{"formula": "InSiTe₃", "sg": "P3̄1m, #162", "xc": "HSE", "theoretical least direct gap [eV]": 1.19, "theoretical band gap with spin-orbit coupling [eV]": 0.65}
{"formula": "Ca₂NbO₄", "sg": "Pbam, #55", "xc": "r²SCANh", "theoretical least direct gap [eV]": 1.86, "density [g/cm³]": 4.39, "energy above competing phases [meV/atom]": 62}
{"formula": "zinc-blende BeSe", "sg": "F-43m", "xc": "HSE", "theoretical least direct gap [eV]": 5.44, "experiment": "smallest direct gap = 5.5 eV (zincblende, direct gap at zone centre)"}
{"formula": "pyrochlore neodymium zirconium oxide", "xc": "HSE", "remark": "4f levels left out", "theoretical least direct gap [eV]": 5.16, "theoretical band gap with spin-orbit coupling [eV]": 5.11}
{"formula": "YMoB₄", "sg": "Pbam, #55", "xc": "HSE", "theoretical least direct gap [eV]": 0.64, "experiment": "band gap = 0.28 eV (resistivity vs temperature)"}
{"formula": "BaRh₂Si₉", "sg": "C2/c, #15", "xc": "HSE", "theoretical least direct gap [eV]": 0.54}
{"formula": "MgSn2O5", "sg": "Cmcm", "xc": "r²SCAN", "theoretical least direct gap [eV]": 2.77}
{"formula": "Ba₃Nb₂O₂(PO₄)₄", "sg": "P1̄, #2", "xc": "HSE", "theoretical least direct gap [eV]": 4.99}
{"formula": "Sr₂Cu(HSeO₃)₂(SeO₃)₂", "sg": "P1̄, #2", "xc": "HSE", "theoretical least direct gap [eV]": 4.26, "theoretical band gap with spin-orbit coupling [eV]": 4.18}
{"formula": "LiAgO", "sg": "I4/mmm, #139", "xc": "HSE", "theoretical least direct gap [eV]": 3.03}
{"formula": "MgVF₅", "sg": "C2/c, #15", "xc": "r²SCAN+U", "theoretical least direct gap [eV]": 1.94}
{"formula": "argyrodite Li₆O(PO₄)Cl", "xc": "HSE", "theoretical least direct gap [eV]": 7.29}